First-principles data

aqueous reaction of HF with B(OH)$_2$-OSi(OH)$_3$ (a model cluster for borosilicate glass) that breaks the B–O bond, with 6 extra explicit water molecules and 1 M etchant, via an associative route / ωB97M-V/C-PCM//B3LYP-D4 (remark: this method missed its lab check) / ΔG$_{PC}$ relative to isolated reactants (T = 25 °C): 15.3 kJ mol⁻¹
F⁻-mediated splitting of Si(GeH$_3$)(OH)$_2$-GeH$_3$ (SiGe model cluster) at its Si–Ge bond under aqueous conditions, with 4 extra explicit water molecules and 1 M etchant, via an associative route / PBE0-D3(BJ)/SMD//B3LYP-D4 (remark: this method missed its lab check) / ΔG$_{PC}$ relative to isolated reactants (T = 25 °C): -58.1 kJ mol⁻¹
Si–Ge bond oxidation by peracetic acid in water (SiF$_3$–Ge(GeH$_3$)$_3$ cluster model of SiGe), extra explicit H2O: 3, etchant: 1 mol/L, reaction type: multistep oxidation / LC-ωPBE-D3(BJ)/SMD//B3LYP-D4 (remark: this method missed its lab check) / ΔG$_{PC}$ relative to isolated reactants (T = 25 °C): -440.5 kJ mol⁻¹
the aqueous cleavage of the Si-Ge bond of Si(OH)3-GeH3 (a cluster model of SiGe) by F⁻ with NH4⁺, 3 further explicit waters, etchant at 1 mol/L, its parts already together, associative path / LC-ωPBE-D3(BJ)/SMD//B3LYP-D4 (remark: this method missed its lab check) / ΔG$_{PC}$ relative to isolated reactants (T = 25 °C): -68.3 kJ mol⁻¹
Ge–Si bond oxidation reaction between Ge(SiH$_3$)$_2$(OH)-SiH$_3$ (cluster representation of SiGe) and the aqueous H$_2$O$_2$/HCl system, stepwise oxidation by 1 molar preassociated etchant with 3 added explicit waters / r²SCAN-D4/SMD//B3LYP-D4 (remark: this method missed its lab check) / ΔG$_{PC}$ relative to isolated reactants (T = 25 °C): -436.3 kJ mol⁻¹
the aqueous cleavage of the Ti-O bond of Ti(OH)3-OTi(OH)3 (a cluster model of TiO2) by HF2⁻, 1 further explicit water, etchant at 1 mol/L, a path on which the metal first binds the new group / LC-ωPBE-D3(BJ)/SMD//B3LYP-D4 (remark: this method missed its lab check; includes the metal's uptake of water; the metal may hold too few waters; with so few waters the separated reactants lie too high, so the etchant seems too reactive; forms with a further bridge, which can be much lower, were left out) / ΔG$_{PC}$ relative to isolated reactants (T = 25 °C): -23.5 kJ mol⁻¹
hydrolysis of the In–P bond in the InP cluster model In(OH)$_2$(H$_2$O)-PH$_2$ by H2O in aqueous solution, 1 extra explicit H2O, pure water, hydrolysis / ωB97M-V/C-PCM//B3LYP-D4 (remark: this method missed its lab check; includes the metal's uptake of water; the metal may hold too few waters) / ΔG$_{PC}$ relative to isolated reactants (T = 25 °C): 33.8 kJ mol⁻¹
Si–N bond cleavage in Si(NH$_2$)$_2$(OH)-NH$_2$ (a silicon nitride cluster model) by OH⁻ with N(CH$_3$)$_4$⁺ in aqueous solution, 1 M pre-complexed etchant, +3 explicit H2O, associative route / PBE0-D3(BJ)/SMD//B3LYP-D4 (remark: this method missed its lab check) / ΔG$_{PC}$ relative to isolated reactants (T = 25 °C): -50.7 kJ mol⁻¹